Simulation summary

r2SCAN meta-GGA gives the (10-1) surface of Ge3AsP [C2/m] a surface energy of 0.70 J/m².